{"formula": "CoCu6Al", "sg": "R-3m, no. 166", "case": "Au-for-Co substitution, 1 in 4", "xc": "TASK", "near-Fermi-level density of states (DOS, window half-width ≈ 0.4 eV) [states/eV per atom]": 0.330, "degree of spin polarisation around EF [%]": -19.06, "cell spin magnetic moment [μB]": 6.043, "max. atomic spin moment ms [μB]": 2.023}
{"formula": "HfTa2N", "sg": "P4/nmm, no. 129", "case": "(100) facet, 9.8 Å film", "xc": "PBEsol", "WF [eV]": 3.73}
{"formula": "A15 Mo3Al", "sg": "Pm-3n, no. 223", "xc": "r2SCAN", "near-Fermi-level density of states (DOS, window half-width ≈ 0.4 eV) [states/eV per atom]": 0.426}
{"formula": "TaRu2Rh", "sg": "P4/mmm, no. 123", "xc": "r2SCAN+SOC", "near-Fermi-level density of states (DOS, window half-width ≈ 0.4 eV) [states/eV per atom]": 0.904}
{"formula": "In7AlAs3Sb5", "sg": "P3m1, no. 156", "case": "Sn-for-Al substitution, 1 in 4", "xc": "SOGGA", "remark": "doubtful: it includes the strain energy of another functional's geometry", "energy of substitution [eV]": 0.40}
{"formula": "Ag5In2Sn2", "sg": "P-1", "case": "(010) surface, 20.3 Å film", "xc": "PBEsol", "E_surf [J m⁻²]": 0.68}
{"formula": "BaPtGe3", "sg": "I4mm", "case": "(100) surface, 6.8 Å film", "xc": "BEEF-vdW", "WF [eV]": 3.79}
{"formula": "W2Mo2STe7", "sg": "P3m1, no. 156", "xc": "TPSSh", "calculated widest band gap in the vicinity of the Fermi level [eV]": 0.583, "calculated electronic gap between occupied and empty levels [eV]": 0.583}